DFT results

compound & case & theory & remark & net Bader charge of the indium atom in the ground state [e] & net Bader charge of the core-ionized indium atom, core-hole charge included [e] \\
\hline
hydroxylated bixbyite In2O3(111), with 3.4 bridging OH per nm² & surface In atom (bonded to 5 O, and to N of the adsorbate; 1.6 Å below the adsorbate-free surface's top heavy atom) beside reacted Hf(NMe2)4 (turned into C8H25HfN4 (with H from the slab, on In and O)), coverage 0.56 per nm² & r2SCAN on r2SCAN+rVV10 geometries & other products may be lower & 1.88 & 2.27 \\